CdPb₂S₂Se (P1) by HISS → computed smallest valence-to-conduction band gap at the same k-point 1.863 eV, hole effective mass (harmonic mean over directions) 0.444 mₑ
(112̄0) Ca₂LuO₆Sb surface (R3̄), 8.6-Å-thick slab by PBEsol+D3 → computed smallest valence-to-conduction band gap at the same k-point 2.253 eV
(110) BrClPb surface (Pnma), 7.8-Å-thick slab by HSE06 → computed smallest valence-to-conduction band gap at the same k-point 4.277 eV
beta-tellurium(VI) oxide by PBEsol → computed smallest valence-to-conduction band gap at the same k-point 1.403 eV